Simulation summary

Calculations on CdAu$_2$Ce in Fm$\bar{3}$m with LDA (remark: doubtful) yield a mean Fermi velocity of 1.886 10⁵ m/s. With r2SCAN, we obtain for TaIn$_2$KSe$_4$ in I$\bar{4}$2m a density of 5.112 g/cm³, a mean distance to the nearest neighbour of 2.715 Å, a lattice constant a of 7.859 Å, a lattice constant c of 8.053 Å and a mean distance from In to its 4 nearest neighbours of 3.158 Å. Calculations on CdCs$_2$S$_2$ in Ibam with LDA yield a lowest optical phonon at the zone centre (negative if imaginary) of 44.51 cm⁻¹. With HSE06, we obtain for MgHgS2 in R-3m a calculated smallest direct gap of 3.040 eV.